Computed values

Hf4TiC2N3 (space group Immm), (010) surface, 9.0 Å film
functional: HSE06
electronic DOS in a window of about ±0.2 eV centered on the Fermi energy: 0.179 states/eV per atom

ordered Hf0.6Zr0.4S0.2Se1.8 (space group P3m1), Cl(Se) (site 1 of 9), site fraction 1/36
functional: DD-r2SCANH
remark: doubtful
total spin magnetic moment of the cell: 0.500 Bohr magnetons
largest single-site spin moment (m_max): 0.082 Bohr magnetons